First-principles data

Formula & System & Theory & Remark & Electronic energy of INT3 (adduct) relative to the separated reactants [kJ mol⁻¹] & Electronic energy change from the isolated reactants to the product complex [kJ mol⁻¹] \\
\hline
reaction of aqueous HF plus H3O⁺ that breaks the Ge–N bond in a GeF3-NHGe(OH)3 cluster representing the oxidized surface of germanium nitride & explicit solvation by 3 extra waters, 1 molar etchant in preassociated form, associative channel & ωB97M-V/SMD//B3LYP-D4 & this method missed its lab check & -159.9 & -152.7 \\